DFT results

With DFT-r2SCAN, we obtain for a neutral vacancy on the indium sublattice in Ba₅Pt₂In (#69) (32-atom supercell, elemental reference states) a formation enthalpy of 1.7 eV.

With SevenNet-l3i5+D3(BJ) (machine-learned potential), we obtain for a neutral vacancy on the gallium sublattice (site 2 of 3) in Ga₃Al₂N₂P₃ (#8) (30-atom supercell, elemental reference states) a formation enthalpy of 2.4 eV.